Computed values

crystal & case & theory & remark & upper bound on log10(k∞/s⁻¹) at 200 °C & upper bound on log10(k∞/s⁻¹) at 300 °C & upper bound on log10(k∞/s⁻¹) at 400 °C \\
\hline
gas-phase reaction LiEt → Li + Et & - & a collision-limit estimate on ωB97M(2)//PBE0-D3(BJ) & not checked against measurements & -1.8 & 1.4 & 3.6 \\
gas-phase reaction Cu(NEtMe) → Cu + NEtMe & - & a collision-limit estimate on PBE0-D3(BJ) & not checked against measurements & -2.5 & 0.8 & 3.1 \\
the gas-phase reaction Ir(iPr-fmd)3 → Ir(iPr-fmd)2 + iPr-fmd & iPr-fmd: N,N'-diisopropylformamidinato & a collision-limit estimate on r²SCAN-D4//PBE0-D3(BJ) & not checked against measurements & -6.0 & -1.0 & 2.5 \\
gas-phase reaction BF(OH)2 → B(OH)2 + F & - & a collision-limit estimate on r²SCAN-D4//PBE0-D3(BJ) & not checked against measurements & -58.4 & -45.2 & -35.9 \\